Simulation summary

Formula  Case  Functional  Frequency of the lowest optical mode at the Γ point [cm⁻¹]
solid Mo(C4H7)(C5H5)(CO)2 (C4H7 has SMILES C=C([CH2-])C)  molecular crystal, space group P21/c, 4 formula units per primitive cell, hypothetical packing copied from the Cr analogue  rev-vdW-DF2  36
solid Al2(C7H17N2O)2(Me)4 (C7H17N2O has SMILES CN(C)CC([O-])CN(C)C)  molecular crystal, space group P-1, Z = 1 per primitive cell, hypothetical packing taken from the In analogue, ordered model of a disordered crystal  rev-vdW-DF2  40